Simulation summary

DFT (PBEsol) run on Mg2CdO3 (space group Immm), -3% biaxial strain in the (001) plane finished: energy relative to the unstrained structure = 19.70 meV atom⁻¹, half-trace of the in-plane stress tensor (compression negative) = -9.913 GPa
PET-OMAD-S (machine-learned potential) run on molybdenum trioxide (MoO₃), sheet, biaxially strained in plane by +1.5% finished: energy relative to the unstrained structure = 3.733 meV atom⁻¹, avg. in-plane σ_2D (tension > 0) = 2.129 N/m
PET-MAD-S 1.6 (machine-learned potential) run on C₆NbTa₂Ti₃ (space group #156), +2.4% (0001) biaxial strain, out-of-plane dimension fixed finished: energy relative to the unstrained structure = 21.73 meV atom⁻¹, half-trace of the in-plane stress tensor (compression negative) = 13.11 GPa
rigid-ion Morse (force field) run on monoclinic lithium zirconate, (001) plane strained biaxially by -1.5% finished: energy relative to the unstrained structure = 3.134 meV atom⁻¹, half-trace of the in-plane stress tensor (compression negative) = -3.428 GPa
GFN1-xTB (tight binding) run on molybdenum sulfide selenide (MoSeS) (space group #164), ε = -1.5% along [112̄0], all other strain components zero (remark: doubtful: it relaxed to a cell whose proportions differ from the given one's by over 8%) finished: energy relative to the unstrained structure = 1.900 meV atom⁻¹, axial stress under uniaxial loading (tensile positive) = -2.174 GPa
PET-OMat-S (machine-learned potential) run on cubic perovskite lanthanum aluminate, (111) plane strained biaxially by +1% finished: energy relative to the unstrained structure = 2.949 meV atom⁻¹, half-trace of the in-plane stress tensor (compression negative) = 4.199 GPa
CHGNet 0.3.0 (machine-learned potential) run on Hg4S2TeSe (space group P-4m2), +2.4% biaxial strain in the (110) plane finished: energy relative to the unstrained structure = 1.670 meV atom⁻¹, half-trace of the in-plane stress tensor (compression negative) = 0.374 GPa
PBE+D3(BJ) run on ordered W₀.₇₅Mo₀.₂₅S₀.₇₅Se₁.₂₅ (space group #156), ε = -3% along [112̄0], all other strain components zero finished: energy relative to the unstrained structure = 12.68 meV atom⁻¹, axial stress under uniaxial loading (tensile positive) = -7.341 GPa
rigid-ion Morse (force field) run on SnSiO4 (space group P2), -4.5% uniaxial strain along [010] finished: energy relative to the unstrained structure = 2.323 meV atom⁻¹, axial stress under uniaxial loading (tensile positive) = -0.965 GPa
r2SCAN meta-GGA run on zinc-blende aluminum antimonide, (001) plane strained biaxially by -1.2% finished: energy relative to the unstrained structure = 2.391 meV atom⁻¹, half-trace of the in-plane stress tensor (compression negative) = -1.100 GPa
DFT (PBE) run on ordered Mg₀.₅Zn₀.₅SnO₃ (space group #146), (112̄0) plane strained biaxially by +3% finished: energy relative to the unstrained structure = 13.61 meV atom⁻¹, half-trace of the in-plane stress tensor (compression negative) = 5.943 GPa
PET-OMAD-S (machine-learned potential) run on VTiCN (space group P4/mmm), -2% uniaxial strain along [001] finished: energy relative to the unstrained structure = 6.998 meV atom⁻¹, axial stress under uniaxial loading (tensile positive) = -12.89 GPa